Computed values

compound; space group; method; remark; E_form [eV/atom]
potassium lanthanum selenide (KLaSe2); P63/mmc, #194; DFT-LDA; -; -1.80
Nb-W-Au compound NbWAu2; Pmmm, #47; SCAN; doubtful: it includes the strain energy of another functional's geometry; 0.11